Within r2SCAN-L, TaRhCoPt (No. 47) (uniaxially strained by +0.5% along [001]) is found to have a DOS near E_F (about ±0.2 eV) of 0.329 states/eV per atom, a ⟨v_F⟩ of 3.938 10⁵ m/s, a spin polarization ratio near the Fermi energy of -66.22 % and a maximum local spin moment of 0.917 Bohr magnetons. Nb3GaC2 (P63/mmc) was studied in DFT-r2SCAN, where its mean atomic volume equals 13.3 Å³ per atom. Within DFT-HSE06, CsNa4Cl5 (No. 71) is found to have a ρ of 2.432 g cm⁻³, a mean distance to the closest neighbouring atom of 2.828 Å, a cell length a of 4.097 Å, a b of 6.328 Å, a c-axis length of 21.18 Å and an average distance from the Cs site to its 6 nearest neighbors of 3.278 Å. Within DFT-r2SCAN, TiBrI2 (Ama2) is found to have a total magnetic moment per atom of 0.25 Bohr magnetons per atom. Within DFT-r2SCAN, Pt4Co2PdNi (No. 38) is found to have a mean atomic volume of 13.9 Å³ per atom. Within DFT-r2SCAN, Os2Ir (No. 12) is found to have a formation energy per atom of 0.06 eV/atom. Within optPBE-vdW, CsK2Cr3Te6 (No. 12) (ferromagnetic (001) planes stacked antiferromagnetically) is found to have a maximum local spin moment of 3.117 Bohr magnetons. Within DFT-r2SCAN, Co3Ni3GeSi5 (Pmm2) (-1.5% biaxial strain in the (001) plane) is found to have a DOS near E_F (about ±0.4 eV) of 0.283 states/eV per atom, a spin polarization ratio near the Fermi energy of -26.04 % and a maximum local spin moment of 0.660 Bohr magnetons. Ti2Pd4Ni2B (No. 139) was studied in DFT (LDA) (remark: doubtful: it includes the strain energy of another functional's geometry), where its formation energy per atom equals -0.38 eV/atom. C6H8Cl2N2Ni (P2/c) (at 4.5 GPa) was studied in DFT-HSE06, where its calculated bandgap equals 3.54 eV. Fe3CoPt2Ni2 (No. 47) (uniaxially strained by +1.5% along [100]) was studied in EAM (force field), where its mean atomic volume equals 11.7 Å³ per atom. Within PET-MAD-S 1.6 (machine-learned potential), Mg3PdGa2Al3 (No. 189) is found to have a mean atomic volume of 17.7 Å³ per atom.